{"formula": "BaNb2O8Ra2", "sg": "C2/c", "xc": "r²SCAN", "formation energy [eV per atom]": -3.11}
{"formula": "CrF6Mo", "sg": "R-3", "case": "temperature: 300", "xc": "HSE06", "fraction of the scattering of heat-carrying phonons arising from four-phonon (4ph) processes in an HSE06 Boltzmann transport calculation at room temperature [%]": 11.5, "Λ at κ_cum/κL = 0.5 (HSE06 phonon BTE, 300 K) [nm]": 20.5}
{"formula": "Ba8Bi6O21", "sg": "P-1", "xc": "r²SCAN", "density [g/cm3]": 7.57, "decomposition energy (negative if stable) [meV atom⁻¹]": 4, "atomisation energy per atom [eV per atom]": 4.62, "D(EF) [per eV per atom]": 0.11}
{"formula": "Ag3Ge2P6Si3(211) surface", "sg": "I-43m", "xc": "r²SCAN", "remark": "may be polar", "γ_surf [J/m²]": 1.03}
{"formula": "B4Sc", "sg": "P4/mbm", "xc": "r2SCAN, from the Fermi surface", "mean intraband plasma frequency [eV]": 3.27}
{"formula": "BaPd2Ra7Te2", "sg": "P-3m1", "xc": "r2SCAN with the coupling to phonons", "electronic heat capacity coefficient γel (r2SCAN functional) [mJ/(mol K²)]": 13.31}
{"formula": "CoSnNb2O8", "sg": "C2/m", "xc": "r2SCAN+U", "density [g/cm3]": 5.83, "decomposition energy (negative if stable) [meV atom⁻¹]": 36}
{"formula": "CuAsTeSe", "sg": "C2/m", "xc": "r2SCAN+rVV10", "net magnetization [μB per atom]": 0.00}